r2SCAN run on RhPtAg in P2/m, 1 + 1 superlattice finished: average distance between Pt and its 12 nearest neighbours = 2.773 Å, average distance between Rh and its 12 nearest neighbours = 2.779 Å
r2SCAN run on orthorhombic Pt3Zn3Ta2 in Pmm2, no. 25, 1/1 superlattice finished: average distance between Pt and its 12 nearest neighbours = 2.788 Å
r2SCAN run on monoclinic Cu2PtAg in P2/c, no. 13, 2/2 superlattice finished: average distance between Pt and its 12 nearest neighbours = 2.706 Å, average distance between Ag and its 12 nearest neighbours = 2.728 Å
r2SCAN run on monoclinic Ag4Au2PtNi in Pm, no. 6, 1/1 superlattice finished: average distance between Pt and its 12 nearest neighbours = 2.813 Å, average distance between Ni and its 12 nearest neighbours = 2.799 Å